First-principles data

| Crystal | Symmetry | Method | Result |
|---|---|---|---|
| CoRh3Pt2 | C2/m | r²SCAN | number of electrons in occupied 3d states per Co atom 7.6; mean energy of the filled cobalt 3d states measured from the Fermi level -2.85 eV; number of electrons in occupied 4d states per Rh atom 8.2; mean energy of the filled rhodium 4d states measured from the Fermi level -2.91 eV; number of electrons in occupied 5d states per Pt atom 8.9; mean energy of the filled platinum 5d states measured from the Fermi level -3.86 eV |
| ZnBa₂SbTe₅ | Cmc2₁ | r2SCAN+rVV10 | number of electrons in occupied 5p states per Sb atom 2.8; number of electrons in occupied 5s states per Te atom 1.9; mean energy of the filled tellurium 5s states measured from the Fermi level -10.68 eV; number of electrons in occupied 5p states per Te atom 4.8; mean energy of the filled tellurium 5p states measured from the Fermi level -2.09 eV |
| Pa₃ScNa₄Te₈ | R3̄m | r2SCAN+rVV10 | number of electrons in occupied 3d states per Sc atom 1.7; band center ε_3d − E_VBM of occupied Sc states -2.97 eV; number of electrons in occupied 6d states per Pa atom 2.7; number of electrons in occupied 5f states per Pa atom 1.9; band center ε_5f − E_VBM of occupied Pa states -0.76 eV; number of electrons in occupied 5s states per Te atom 1.7 |
| BiIn₇Cs₂ | P4̄m2 | r²SCAN | number of electrons in occupied 5p states per Cs atom 5.9; mean energy of the filled cesium 5p states measured from the Fermi level -9.50 eV; number of electrons in occupied 5s states per In atom 1.2; mean energy of the filled indium 5s states measured from the Fermi level -5.17 eV; number of electrons in occupied 5p states per In atom 2.0; mean energy of the filled indium 5p states measured from the Fermi level -2.53 eV |
| NbZrTe₄ | C2/m | r2SCAN+rVV10 | number of electrons in occupied 5p states per Te atom 4.2; mean energy of the filled tellurium 5p states measured from the Fermi level -2.99 eV |
| Pd₆Mg₂P | Immm | r²SCAN | number of electrons in occupied 4d states per Pd atom 9.4; mean energy of the filled palladium 4d states measured from the Fermi level -3.38 eV; number of electrons in occupied 3p states per P atom 3.4; mean energy of the filled phosphorus 3p states measured from the Fermi level -6.05 eV |
| C20H12CuN2O4 | C2/c | r2SCAN+rVV10 | number of electrons in occupied 2p states per N atom 3.5; band center ε_2p − E_VBM of occupied N states -5.49 eV; number of electrons in occupied 1s states per H atom 0.7; band center ε_1s − E_VBM of occupied H states -6.21 eV; number of electrons in occupied 3d states per Cu atom 9.3; band center ε_3d − E_VBM of occupied Cu states -2.34 eV |
| Pd₇La₃Ge₂ | I4/mmm | r²SCAN | number of electrons in occupied 4s states per Ge atom 1.4; mean energy of the filled germanium 4s states measured from the Fermi level -9.28 eV; number of electrons in occupied 4p states per Ge atom 2.8; mean energy of the filled germanium 4p states measured from the Fermi level -3.38 eV |
| TiSc₂B₆ | P6/mmm | r²SCAN | number of electrons in occupied 3d states per Sc atom 1.9; mean energy of the filled scandium 3d states measured from the Fermi level -2.82 eV; number of electrons in occupied 3d states per Ti atom 2.7; mean energy of the filled titanium 3d states measured from the Fermi level -2.25 eV; number of electrons in occupied 2p states per B atom 2.6; mean energy of the filled boron 2p states measured from the Fermi level -3.95 eV |
| Pu₂MnK₃S₆ | C2/m | r2SCAN+rVV10 | number of electrons in occupied 3p states per K atom 6.0; mean energy of the filled potassium 3p states measured from the Fermi level -14.11 eV; number of electrons in occupied 3d states per Mn atom 5.2; mean energy of the filled manganese 3d states measured from the Fermi level -3.25 eV; number of electrons in occupied 6d states per Pu atom 2.2; number of electrons in occupied 5f states per Pu atom 5.1 |
| Pr₅Si₃N₉ | Cmce | r²SCAN | number of electrons in occupied 5d states per Pr atom 1.4; band center ε_5d − E_VBM of occupied Pr states -2.58 eV; number of electrons in occupied 3p states per Si atom 1.1; band center ε_3p − E_VBM of occupied Si states -4.61 eV; number of electrons in occupied 2p states per N atom 4.3; band center ε_2p − E_VBM of occupied N states -2.48 eV |
| Ca2Ag5Zn5 | Pmmm | r²SCAN | number of electrons in occupied 4d states per Ag atom 9.9; mean energy of the filled silver 4d states measured from the Fermi level -5.24 eV; number of electrons in occupied 3d states per Zn atom 10; mean energy of the filled zinc 3d states measured from the Fermi level -7.58 eV |
| PtCo₅La₁₂ | C2/m | r2SCAN+rVV10 | number of electrons in occupied 5d states per La atom 2.2; mean energy of the filled lanthanum 5d states measured from the Fermi level -1.63 eV; number of electrons in occupied 4f states per La atom 0.2; mean energy of the filled lanthanum 4f states measured from the Fermi level -1.48 eV; number of electrons in occupied 3d states per Co atom 8.0; mean energy of the filled cobalt 3d states measured from the Fermi level -1.68 eV |
| In₆LaBa₅ | Immm | r²SCAN | number of electrons in occupied 5p states per Ba atom 6.0; mean energy of the filled barium 5p states measured from the Fermi level -14.12 eV; number of electrons in occupied 5d states per La atom 2.2; mean energy of the filled lanthanum 5d states measured from the Fermi level -1.85 eV; number of electrons in occupied 4f states per La atom 0.1; mean energy of the filled lanthanum 4f states measured from the Fermi level -0.89 eV |
| Mo₂OCl₈ | C2/m | r2SCAN+U+rVV10 | number of electrons in occupied 4d states per Mo atom 3.9; band center ε_4d − E_VBM of occupied Mo states -4.23 eV; number of electrons in occupied 2p states per O atom 4.5; band center ε_2p − E_VBM of occupied O states -5.56 eV; number of electrons in occupied 3p states per Cl atom 5.3; band center ε_3p − E_VBM of occupied Cl states -2.72 eV |
| PuPaNa₂S₄ | P2/m | r²SCAN | number of electrons in occupied 3p states per S atom 4.7; mean energy of the filled sulfur 3p states measured from the Fermi level -4.00 eV |
| IrHfGe | P6̄2m | r²SCAN | number of electrons in occupied 5d states per Hf atom 2.9; mean energy of the filled hafnium 5d states measured from the Fermi level -3.36 eV; number of electrons in occupied 5d states per Ir atom 8.0; mean energy of the filled iridium 5d states measured from the Fermi level -3.58 eV; number of electrons in occupied 4s states per Ge atom 1.3; mean energy of the filled germanium 4s states measured from the Fermi level -9.83 eV |
| NpPdBr₆ | C2/m | r2SCAN+rVV10 | number of electrons in occupied 4d states per Pd atom 8.9; band center ε_4d − E_VBM of occupied Pd states -1.87 eV; number of electrons in occupied 6d states per Np atom 2.2; number of electrons in occupied 5f states per Np atom 3.9; band center ε_5f − E_VBM of occupied Np states -0.74 eV; number of electrons in occupied 4p states per Br atom 5.2 |
| NiZrSb | P6̄m2 | r²SCAN | number of electrons in occupied 4d states per Zr atom 3.2; mean energy of the filled zirconium 4d states measured from the Fermi level -2.29 eV; number of electrons in occupied 3d states per Ni atom 9.0; mean energy of the filled nickel 3d states measured from the Fermi level -2.00 eV; number of electrons in occupied 5s states per Sb atom 1.5; mean energy of the filled antimony 5s states measured from the Fermi level -10.67 eV |
| Au₂Mg₃Y | Pmc2₁ | r²SCAN | number of electrons in occupied 4d states per Y atom 2.4; mean energy of the filled yttrium 4d states measured from the Fermi level -2.29 eV; number of electrons in occupied 5d states per Au atom 9.7; mean energy of the filled gold 5d states measured from the Fermi level -5.23 eV |
| FeAgO₃ | R3̄ | r2SCAN+U | number of electrons in occupied 4d states per Ag atom 9.3; mean energy of the filled silver 4d states measured from the Fermi level -3.83 eV; number of electrons in occupied 3d states per Fe atom 5.6; mean energy of the filled iron 3d states measured from the Fermi level -6.09 eV; number of electrons in occupied 2p states per O atom 5.0; mean energy of the filled oxygen 2p states measured from the Fermi level -3.43 eV |
| CuK₂Rb₃Sb₂ | R3̄m | r2SCAN+rVV10 | number of electrons in occupied 4p states per Rb atom 6.0; band center ε_4p − E_VBM of occupied Rb states -12.51 eV; number of electrons in occupied 3p states per K atom 6.0; band center ε_3p − E_VBM of occupied K states -14.81 eV; number of electrons in occupied 3d states per Cu atom 9.8; band center ε_3d − E_VBM of occupied Cu states -1.93 eV |
| ScLaF₆ | Fm3̄m | r²SCAN | number of electrons in occupied 2p states per F atom 5.6; band center ε_2p − E_VBM of occupied F states -0.90 eV |
| CoZnTe₃O₈ | C2 | r2SCAN+U | number of electrons in occupied 3d states per Zn atom 9.9; band center ε_3d − E_VBM of occupied Zn states -4.61 eV; number of electrons in occupied 3d states per Co atom 7.2; band center ε_3d − E_VBM of occupied Co states -2.35 eV; number of electrons in occupied 5s states per Te atom 1.4; band center ε_5s − E_VBM of occupied Te states -8.69 eV |
| AgPdYCa | F4̄3m | r²SCAN | number of electrons in occupied 4d states per Y atom 2.2; mean energy of the filled yttrium 4d states measured from the Fermi level -1.90 eV; number of electrons in occupied 4d states per Pd atom 9.5; mean energy of the filled palladium 4d states measured from the Fermi level -3.02 eV; number of electrons in occupied 4d states per Ag atom 9.8; mean energy of the filled silver 4d states measured from the Fermi level -5.35 eV |
| Pd₂YSrP₂ | P3̄m1 | r²SCAN | number of electrons in occupied 4d states per Y atom 1.9; number of electrons in occupied 4d states per Pd atom 9.3; mean energy of the filled palladium 4d states measured from the Fermi level -3.38 eV; number of electrons in occupied 3p states per P atom 4.1; mean energy of the filled phosphorus 3p states measured from the Fermi level -3.11 eV |
| TcAgKBr₆ | P3̄1c | r2SCAN+rVV10 | number of electrons in occupied 4p states per Br atom 5.4; band center ε_4p − E_VBM of occupied Br states -2.29 eV |
| ZnCa₃Sr₄ | P4/mmm | r²SCAN | number of electrons in occupied 3d states per Zn atom 10; mean energy of the filled zinc 3d states measured from the Fermi level -7.10 eV |
| Ti₂La₂O₇ | Cmc2₁ | r²SCAN | number of electrons in occupied 5d states per La atom 1.1; band center ε_5d − E_VBM of occupied La states -2.57 eV; number of electrons in occupied 4f states per La atom 0.2; band center ε_4f − E_VBM of occupied La states -1.41 eV; number of electrons in occupied 3d states per Ti atom 2.0; band center ε_3d − E_VBM of occupied Ti states -2.82 eV |
| TiMnTeO₆ | P3̄1c | r2SCAN+U | number of electrons in occupied 5p states per Te atom 1.2; band center ε_5p − E_VBM of occupied Te states -6.15 eV; number of electrons in occupied 2p states per O atom 5.0; band center ε_2p − E_VBM of occupied O states -3.24 eV |
| Tl3SmHo2S6 | C2/m | r2SCAN+rVV10 | number of electrons in occupied 6s states per Tl atom 1.9; band center ε_6s − E_VBM of occupied Tl states -4.60 eV; number of electrons in occupied 6p states per Tl atom 0.9; number of electrons in occupied 5d states per Sm atom 1.8; number of electrons in occupied 5d states per Ho atom 1.8; number of electrons in occupied 3p states per S atom 4.7 |
| Al₃In₂PdY₃ | P6̄2m | r²SCAN | number of electrons in occupied 4d states per Y atom 2.1; mean energy of the filled yttrium 4d states measured from the Fermi level -2.13 eV; number of electrons in occupied 4d states per Pd atom 9.2; mean energy of the filled palladium 4d states measured from the Fermi level -3.85 eV; number of electrons in occupied 5s states per In atom 1.0; mean energy of the filled indium 5s states measured from the Fermi level -6.21 eV |